When the TiNbO4 (100) surface (space group Cmmm, orthorhombic) (13.1 Å thick) is calculated with MACE-MPA-0 (machine-learned potential), the surface energy per unit area is 0.52 J/m2.
We ran DFT-PBE on LiCaMg2 (space group P4/mmm, tetragonal) and found that its cell volume per atom is 25.8 Å3/atom.
We ran DFT-r2SCAN on Sn substituting for Ga (site 3 of 3) in InGa3N4 (space group P3m1) (1 in 12) (remark: doubtful: it includes the strain energy of another functional's geometry) and found that its energy of substitution is 2.34 eV.
We ran WC on the V_N× defect (next to 3 Ge) in ordered Sn1.5Ge1.5N4 (space group R3, rhombohedral) (28-atom supercell) and found that its calculated maximum gap around the Fermi energy is 0.621 eV and its calculated energy separation between the highest filled and lowest empty states is 0.000 eV.
When Pt substituting for Pd in PdSbTe (space group P213) (1 in 8) is calculated with DFT-PBE, the energy of substitution is -0.15 eV.
When a sheet of ordered Sb2Se0.5Te2.5 (space group C2/m, monoclinic) (2 ML) is calculated with DFT (LDA), the IP is 4.87 eV.
We ran PET-OMat-S (machine-learned potential) on ordered Al0.5In0.5B5As6 (space group Cm, monoclinic) and found that its cell volume per atom is 15.8 Å3/atom.
We ran PET-OMAD-S (machine-learned potential) on InSn3 (space group I4/mmm) and found that its bulk modulus B_0 is 51 GPa.
When the In_Pb defect in PbZnS2 (space group R-3m, rhombohedral) ((0001) biaxial strain ε_∥ = -4.5% (ordered-cell indexing), 1 of 8 sublattice sites) is calculated with rev-vdW-DF2 (remark: doubtful: the moment doesn't fit the electron count, so bands are partly filled on this k-mesh), the total magnetic moment per cell is 0.610 μ_B and the maximum site-projected spin moment is 0.032 μ_B.
When the CuAu-type NaBi (110) surface (9.6 Å thick) is calculated with DFT-PBEsol, the mean nearest-neighbor separation is 3.251 Å, the separation of the film's two opposite outermost atomic planes is 7.647 Å and the separation of the closest pair of atoms is 3.157 Å.
We ran DFT (LDA) on the I_S defect (next to 3 Ta) in TaMoS4 (space group P-6m2, hexagonal) (substitution level 1/16) and found that its mean density of states in a window of roughly ±0.4 eV centred on E_F is 0.258 states/eV per atom.
We ran DFT-PBE on the Sn_Al defect in D0c Pt3Al (substitution level 1/8) and found that its a-axis lattice constant is 5.547 Å, its c lattice constant is 7.945 Å, its ⟨d⟩ from the doped site to its 12 NNs is 2.843 Å and its relative change in volume per atom is 1.368 %.
When the Pd_Ni defect in NiRu3Al4 (space group Im-3m, cubic) (substitution level 1/4) is calculated with DFT-PBEsol (remark: doubtful), the mean density of states in a window of roughly ±0.4 eV centred on E_F is 0.526 states/eV per atom.
When a sheet of BiSb3O2S4 is calculated with SCAN (remark: doubtful: it includes the strain energy of another functional's geometry), the enthalpy of formation is -0.57 eV/atom.
We ran DFT-PBE on a neutral S-on-Ge antisite in MgGeCS (space group Pmm2) (32-atom cell) and found that its calculated maximum gap around the Fermi energy is 0.460 eV and its calculated energy separation between the highest filled and lowest empty states is 0.460 eV.
We ran revPBE+D3(BJ) on the V_Ga× defect (site 3 of 3) in ordered Ga1.5Al0.5O3 (space group Cm, monoclinic) (30-atom supercell) and found that its total magnetic moment per cell is 3 μ_B and its maximum site-projected spin moment is 0.429 μ_B.